Compound  Case  Functional  Remark  Result
asymmetrical 72° grain boundary (13 9̄ 4̄ 1)/(1̄2 5 7 9) of hcp Ru  -  DFT-PBEsol  not checked against measurements  excess energy of the grain boundary per unit area 2.23 J m-2
asymmetric (1̄ 5̄ 7)/(1 7̄ 5) grain boundary of C54 TiSi₂ with 30° misorientation  with a the shortest axis and c the longest  DFT-r2SCAN  not checked against measurements  excess energy of the grain boundary per unit area 1.39 J m-2
the asymmetric 32° grain boundary (-3 -2 3)/(-1 -3 8) in θ-CuAl2  -  RPBE  not checked against measurements; sensitive to the k-points  excess energy of the grain boundary per unit area 0.39 J m-2
Σ9 (114)[1-10] symmetric tilt grain boundary in rock-salt ZrN  -  DFT-PBEsol  not checked against measurements  excess energy of the grain boundary per unit area 2.710 J m-2
the Σ33 (714)[11-2] symmetric tilt grain boundary in bcc Mo  -  RPBE  the same calculation in r2SCAN missed its lab check  excess energy of the grain boundary per unit area 1.999 J m-2
the Σ37 (743)[-111] symmetric tilt grain boundary in diamond-cubic Si  -  DFT-PBEsol  not checked against measurements; may depend on the cell's size  excess energy of the grain boundary per unit area 0.754 J m-2
Σ53 (6-41)[11-2] symmetric tilt grain boundary in CsCl-type RhAl  -  RPBE  not checked against measurements  excess energy of the grain boundary per unit area 1.430 J m-2
Σ39 (752)[-111] symmetric tilt grain boundary in CsCl-type RuAl  -  RPBE  not checked against measurements  excess energy of the grain boundary per unit area 1.479 J m-2
Σ65 (810)[001] symmetric tilt grain boundary in fcc Rh  -  DFT-r2SCAN  this method missed its lab check  excess energy of the grain boundary per unit area 1.513 J m-2; areal excess volume 0.27 Å
(112̄1)/(112̄1) symmetric tilt interface with common [11̄00] axis between two grains of hcp Re  -  DFT-PBEsol  the same calculation in r2SCAN missed its lab check; sensitive to the k-points  excess energy of the grain boundary per unit area 0.254 J m-2
(325̄1) twin boundary of WC-structured MoP  -  DFT-PBEsol  not checked against measurements  excess energy of the grain boundary per unit area 1.921 J m-2
the Σ7 (21-30)[0001] symmetric tilt grain boundary in AlB2-type TiB2  -  RPBE  not checked against measurements  excess energy of the grain boundary per unit area 2.606 J m-2
asymmetric 33.6° grain boundary (-2 -13 5)/(-3 -3 2) (Σ33) in bcc Ta  -  RPBE  not checked against measurements; a lower structure may exist  excess energy of the grain boundary per unit area 1.25 J m-2
the Σ19 (32-50) twin boundary in WC-type TaN  -  DFT-PBEsol  not checked against measurements; a lower structure may exist  excess energy of the grain boundary per unit area 2.167 J m-2
asymmetric 27.8° grain boundary (2 -8 7)/(-10 4 1) (Σ13) in fluorite AuAl2  -  DFT-r2SCAN  not checked against measurements; may depend on the cell's size  excess energy of the grain boundary per unit area 0.99 J m-2
the Σ85 (920)[001] symmetric tilt grain boundary in fcc Al  -  DFT-PBEsol  the same calculation in r2SCAN missed its lab check  excess energy of the grain boundary per unit area 0.582 J m-2
(1̄21) twin boundary in monoclinic HfO₂  -  DFT-HSE06  not checked against measurements  excess energy of the grain boundary per unit area 1.526 J m-2
asymmetric 40° grain boundary (8 -5 2)/(1 -3 1) in L10 TiAl  -  DFT-PBEsol  not checked against measurements; sensitive to the k-points  excess energy of the grain boundary per unit area 1.13 J m-2
Σ21 (4-21)[11-2] symmetric tilt grain boundary in fcc Au  -  DFT-r2SCAN  this method missed its lab check  excess energy of the grain boundary per unit area 0.375 J m-2; areal excess volume 0.32 Å
the asymmetric 60° grain boundary (0 -1 3)/(3 -2 3) in D023 Al3Zr  -  DFT-r2SCAN  not checked against measurements  excess energy of the grain boundary per unit area 1.11 J m-2
twin boundary along (311) in the β phase of tin  -  DFT-r2SCAN  this method missed its lab check; r2SCAN puts another bulk phase lower; may depend on the cell's size; the boundary is a wide layer  excess energy of the grain boundary per unit area 0.290 J m-2; volume expansion per unit grain boundary area 0.34 Å
(112̄7)/(112̄7) symmetric tilt interface with common [11̄00] axis between two grains of hcp Ti  -  DFT-PBEsol  the same calculation in r2SCAN missed its lab check; a lower structure may exist; may depend on the cell's size; the boundary is a wide layer  excess energy of the grain boundary per unit area 0.728 J m-2
bcc-Nb ATGB Σ3 (772̄)/(1 1 10) (tilt axis [11̄0])  -  DFT-r2SCAN  this method missed its lab check  excess energy of the grain boundary per unit area 0.896 J m-2; areal excess volume 0.11 Å
Σ5 (310)[001] symmetric tilt grain boundary in diamond-cubic Ge  -  DFT-r2SCAN  not checked against measurements  excess energy of the grain boundary per unit area 0.327 J m-2; volume expansion per unit grain boundary area 0.15 Å
the Σ3 (110)/(114)[1-10] asymmetric tilt grain boundary in CsCl-type NiAl  -  DFT-r2SCAN  not checked against measurements  excess energy of the grain boundary per unit area 0.827 J m-2; areal excess volume 0.30 Å
twin boundary on the (211) plane in C11b WSi₂  -  DFT-PBEsol  not checked against measurements  excess energy of the grain boundary per unit area 1.594 J m-2
Σ = 17 [001](410) symmetrical tilt boundary in diamond cubic carbon  -  DFT-r2SCAN  not checked against measurements  excess energy of the grain boundary per unit area 4.069 J m-2; volume expansion per unit grain boundary area 0.18 Å
asymmetric 45.0° grain boundary (4 -4 1)/(-1 -14 10) (Σ99) in fluorite CoSi2  -  RPBE  not checked against measurements  excess energy of the grain boundary per unit area 1.13 J m-2
the Σ27 (115)[1-10] symmetric tilt grain boundary in fluorite NiSi2  -  RPBE  not checked against measurements  excess energy of the grain boundary per unit area 0.595 J m-2
Σ3 (111) twin boundary in B20 CoSi  -  DFT-r2SCAN  not checked against measurements  excess energy of the grain boundary per unit area 1.144 J m-2; areal excess volume 0.45 Å
81-degree asymmetric boundary joining the (5̄ 3̄ 2̄) and (1 3̄ 6) faces of two MnP-type RhSi grains  -  DFT-PBEsol  not checked against measurements  excess energy of the grain boundary per unit area 1.29 J m-2
Σ11 (554)/(-1-18)[1-10] asymmetric tilt grain boundary in fcc Cu  -  DFT-r2SCAN  this method missed its lab check; may depend on the cell's size  excess energy of the grain boundary per unit area 0.67 J m-2; areal excess volume 0.15 Å